Simulation summary

formula & system & functional & Co-Cl distance (bond that the reaction breaks) [Å] & Co-Cl Mayer bond order (bond that the reaction breaks) & Co-Si distance (bond that the reaction forms) [Å] & Co-Si Mayer bond order (bond that the reaction forms) & Si-Cl distance (bond that the reaction forms) [Å] & Si-Cl Mayer bond order (bond that the reaction forms) \\
\hline
gas-phase CoCl$_2$ + SiF$_2$ → Co(SiClF$_2$)Cl insertion intermediate & quartet, with both the old and the new bonds & ωB97X-D3(BJ) & 2.41 & 0.47 & 2.32 & 0.85 & 2.22 & 0.77 \\